Calculated properties

In3GaAs4 [Cm], Pb substituting for Ga (site 1 of 2), 1 in 6; DFT-PBEsol (remark: doubtful); net spin moment of the cell: 0.374 μB; largest spin moment on one atom: 0.044 μB
(110)-oriented C54 TiGe2 surface [Fddd], 4.3 Å film; HSE12; density of states within about 0.2 eV of the Fermi level: 0.162 states/eV per atom
InGa2N2As [Imm2], (100) surface, 3.4 Å film; DFT-HSE06; electron affinity: 3.56 eV
Y3BiO6 [R-3], Bi-site Ge (Ge_Bi) (site 2 of 2), 1 in 4; DFT-PBEsol; theoretical widest gap near the Fermi level: 1.403 eV; theoretical gap between filled and empty levels: 0.264 eV
YSc2Hf3C5N [P1]; DFT-r2SCAN; formation energy: -1.01 eV/atom
ScAg2In4 [P4/mmm], In-site Cd (Cd_In), 1 in 16; DFT (LDA); density of states within about 0.4 eV of the Fermi level: 0.387 states/eV per atom
TiCu2Al [P63/mmc]; PET-OMAD-S (machine-learned potential); shear modulus (Hill average): 68.86 GPa; Young's modulus (Hill average): 175.7 GPa; elastic constant C11: 228.2 GPa; elastic constant C12: 100.6 GPa; elastic constant C13: 67.92 GPa; elastic constant C33: 248.2 GPa
(001)-oriented Na3LiWO5 surface [P-1], 14.1 Å film; N12-SX; electron affinity: 1.02 eV
Ba3Ti3PO8 [P1], middle pair; CHGNet 0.3.0 (machine-learned potential); interaction energy of the pair (negative for attraction): -3.042 eV
RuCo2Cu4Au2 [Immm]; DFT-PBEsol; density of states within about 0.4 eV of the Fermi level: 1.042 states/eV per atom; spin polarisation near the Fermi level: -52.29 %; largest spin moment on one atom: 1.674 μB
Ba3In2Ge4 [C2/m], Ge-site As (As_Ge) (next to 3 In), 1 in 12; DFT-r2SCAN; lattice constant a: 13.35 Å; lattice constant b: 4.473 Å; lattice constant c: 9.445 Å; mean distance from the doped site to its 3 nearest neighbours: 2.884 Å; change in volume per atom: -0.045 %
HfZr3Mo2Si4 [Amm2]; r2SCAN+SOC; volume: 17.0 Å³/atom
ordered Hf0.5Zr0.5S3, two-dimensional crystal; DFT-r2SCAN (remark: doubtful); electron affinity: 4.82 eV
Zr3CrAl2C2 [P3m1], Cr-site Mn (Mn_Cr), 1 in 4; DFT-PBEsol; substitution energy: -0.05 eV
HfTe [P4/nmm]; MS0; density of states within about 0.2 eV of the Fermi level: 0.596 states/eV per atom; mean Fermi velocity: 3.365 10⁵ m/s
NbO-type MoN, N-site C (C_N), 1 in 12; PBEsol+DMFT; largest lasting moment of a d shell in the paramagnet: 0.111 μB; largest instantaneous moment of a d shell: 1.718 μB
ordered Zr0.5Ti0.5TaSi4 [Pmm2], Ta-site Nb (Nb_Ta) (site 2 of 2), 1 in 8; DFT-HSE06; density of states within about 0.4 eV of the Fermi level: 0.325 states/eV per atom
CsBeCl3 [C2/m], Se substituting for Cl (3-fold site), 1 in 18; SCAN+rVV10 (remark: doubtful: it includes the strain energy of another functional's geometry); substitution energy: 2.91 eV
Al4NPAs2 [Pmm2], N-site S (S_N), 1 in 4; DFT (LDA); substitution energy: -0.20 eV
Au3Zn [P-6m2], Zn-site Ag (Ag_Zn), 1 in 9; DFT-PBEsol (remark: doubtful); density of states within about 0.4 eV of the Fermi level: 0.382 states/eV per atom
Ba2InGaO5 [Ima2]; DFT-r2SCAN (remark: doubtful); hole mass (harmonic mean over directions): 0.714 m_e
CaYCuSTe2 [Cmcm], Te-site Bi (Bi_Te), 1 in 12; DFT-r2SCAN; lattice constant a: 4.128 Å; lattice constant b: 14.03 Å; lattice constant c: 10.46 Å; mean distance from the doped site to its nearest neighbour: 2.712 Å; change in volume per atom: 0.005 %
ScMnGe [Pnma]; DFT-PBEsol (remark: not the ground state); density of states within about 0.4 eV of the Fermi level: 0.899 states/eV per atom; spin polarisation near the Fermi level: -21.59 %; largest spin moment on one atom: 2.249 μB
zircon-type ZrSiO4, Si-site Rh (Rh_Si), 12.5% Rh; DFT-r2SCAN (remark: doubtful); theoretical widest gap near the Fermi level: 1.833 eV; vs lab value: undoped ZrSiO4 (body-centred tetragonal, I41/amd): band gap 6.5 eV (approximate experimental value)
ordered Cd0.8Hg0.2S0.4Se0.6 [Cm], neutral Se-site vacancy (V_Se) (next to 3 Cd and 1 Hg), 30-atom cell; HLE17; theoretical widest gap near the Fermi level: 0.749 eV; theoretical gap between filled and empty levels: 0.749 eV
(11-20)-oriented Co4PdNi surface [P3m1], 6.3 Å film; DFT-r2SCAN; theoretical band gap: 0.00 eV
AgFeI4 [I-4]; mBEEF (remark: not the ground state); largest spin moment on one atom: 3.724 μB
ordered RbCl$_{0.75}$Br$_{0.25}$ [I4/mmm, No. 139], K atom occupying a Rb lattice site (next to 2 Br and 4 Cl), 1 in 16; MACE-MPA-0 (machine-learned potential); substitution energy: 0.00 eV
Nb2Ru, (001) surface slab, about 10 Å thick, with Ta for the outermost Nb; DFT-HSE06; density of states within about 0.2 eV of the Fermi level: 1.111 states/eV per atom
(110)-oriented MgScNi surface [P4/mmm], 6.7 Å film; DFT-PBEsol; work function: 3.67 eV
WReS4 [P-1], two-dimensional crystal, 1 layer; HSE06+D3(BJ); ionization energy: 6.15 eV
Hg2TeBr3 [P21/c], neutral antisite Te on the Hg sublattice (Te_Hg) (4-fold site), 24-atom cell; r2SCAN+D3(BJ); mean outward shift of the defect site's first shell of neighbours: 0.046 Å; largest shift of a host atom: 0.556 Å